First-principles data

We ran r2SCAN+rVV10 on Bi2 O8 Pb5 [I4/mmm] and found that its net magnetic moment is 0.00 μB/atom.
When alpha-molybdenum(III) chloride [C2/m] is calculated with r2SCAN linear response, the magnon bandwidth by linear response is 53 meV, the Curie-Weiss temperature by linear response is -276 K, the magnon speed by linear response is 21.4 km/s and the mean-field Néel temperature by linear response is 286 K.
We ran r2SCAN on Al1 In1 Mn1 Te4 [I-4] and found that its density is 4.93 g/cm³, its energy above competing phases is -1 meV/atom and its cohesive energy is 3.16 eV/atom.
When O7 S1 Ti2 [Cccm] is calculated with HSE06, the calculated band gap is 5.12 eV.
When Ge2 Sb2 Se2 Te3 [P-3m1] is calculated with r2SCAN+D4, the net magnetic moment is 0.00 μB/atom.
When LiAgO2 [C2/m] (element: Ag) is calculated with PET-MAD, harmonic (on a structure that the potential relaxed and DFT didn't), the lowest optical phonon at Γ (negative if imaginary) by a learned potential is 112 cm⁻¹, the highest phonon at Γ without the LO shift by a learned potential is 574 cm⁻¹, the lowest phonon among the waves that double the cell (negative if imaginary) by a learned potential is 62 cm⁻¹ and the top of the phonon spectrum by a learned potential is 651 cm⁻¹.
When Hf1 Ni4 Ta1 [P4/mmm] is calculated with r2SCAN, the volume is 13.4 Å³/atom.
When NaMn2AlO6 [C2/m] is calculated with Slack's formula on r2SCAN+rVV10's elastic constants, the lattice thermal conductivity at 300 K by Slack's formula is 3.4 W/(m K).
We ran r2SCAN on Bi1 C1 Sc2 [P63/mmc] and found that its bulk modulus is 97 GPa.
When Co3 Nb3 Sb4 [I-43d] is calculated with r2SCAN+rVV10, the volume is 17.1 Å³/atom.
When Ag1 Gd1 Mg8 [C2/m] is calculated with r2SCAN, the formation energy is -0.05 eV/atom.
We ran r2SCAN+U on O12 Re2 Sr3 V2 [P4mm] and found that its largest atomic moment is 1.14 μB, its magnetisation is 0.00 T and its size of the spin polarisation at Fermi level is 0.0 %.
When Bi2 Li3 Sc1 [P-3m1] is calculated with r2SCAN, the net magnetic moment is 0.00 μB/atom.
We ran r2SCAN+U on MoOF [Pmn21] and found that its volume is 13.0 Å³/atom.
When HgO [Pbcm] is calculated with HSE06, the calculated least direct gap is 2.74 eV.
When Cs5 S4 Sb1 [Cm] is calculated with r2SCAN+rVV10, the calculated least direct gap is 1.99 eV.
We ran r2SCAN on Cu1 Pd1 Pt2 Zn2 [P4/mmm] and found that its volume is 13.8 Å³/atom.
When MgMnGa [P21/m] is calculated with r2SCAN, the largest atomic moment is 3.75 μB, the magnetisation is 0.00 T, the size of the spin polarisation at Fermi level is 0.0 % and the lead of parallel spins over the best other order is -85 meV per magnetic atom.
We ran r2SCAN on Lu2 O10 U3 [C2/m] and found that its largest atomic moment is 1.20 μB, its magnetisation is 0.25 T, its size of the spin polarisation at Fermi level is 100 % and its lead of parallel spins over the best other order is 5 meV per magnetic atom.
We ran HSE06 on SmHS2 [P21/m] (remark: 4f levels left out) and found that its calculated band gap is 2.99 eV.
When Cl6 Mg2 V1 [P-31m] is calculated with r2SCAN+U+rVV10, the formation energy is -1.98 eV/atom.
When K3AlTe3 [P21/c] is calculated with r2SCAN+rVV10, the net magnetic moment is 0.00 μB/atom.
We ran PBE on B1 Eu1 Pt4 [P6/mmm] and found that its largest atomic moment is 6.62 μB, its magnetisation is 0.77 T, its size of the spin polarisation at Fermi level is 68 % and its lead of parallel spins over the best other order is 2 meV per magnetic atom.
When Ba1 Ni1 Sb2 [Cccm] is calculated with PBE, the density is 6.41 g/cm³, the energy above competing phases is 66 meV/atom, the cohesive energy is 3.59 eV/atom and the states at Fermi level is 0.58 per eV per atom.
We ran r2SCAN+rVV10 on Cl2 Cs2 F2 Zn1 [Pnma] and found that its calculated band gap is 5.54 eV.
When H2 N3 Nb4 Os1 [P-6m2] (ISPIN = 1) is calculated with r2SCAN, the volume is 10.3 Å³/atom.
When Al1 Ge2 O6 Rb1 [Cmcm] is calculated with PBEsol, harmonic, the lowest optical phonon at Γ (negative if imaginary) by PBEsol is 24 cm⁻¹, the highest phonon at Γ without the LO shift by PBEsol is 721 cm⁻¹, the lowest phonon among the waves that double the cell (negative if imaginary) by PBEsol is 16 cm⁻¹, the most imaginary phonon (negative, or 0 if there is none) by PBEsol is 0 cm⁻¹, the top of the phonon spectrum by PBEsol is 721 cm⁻¹ and the mean phonon frequency by PBEsol is 398 cm⁻¹.
When Hf2 N4 Sn1 [Fd-3m] is calculated with r2SCAN+rVV10, the density is 9.58 g/cm³, the cohesive energy is 6.44 eV/atom and the states at Fermi level is 0.00 per eV per atom.
When Br5 O1 P1 S1 [P1] is calculated with r2SCAN+D4, the net magnetic moment is 0.00 μB/atom.
When cobalt(IV) fluoride [Cmce] is calculated with r2SCAN+U, the net magnetic moment is 1.00 μB/atom.
When strontium zinc tantalate [P-3m1] is calculated with HSE06, the calculated band gap is 5.00 eV.
When Li2 O2 V1 [P-3m1] is calculated with HSE06, the net magnetic moment is 0.00 μB/atom.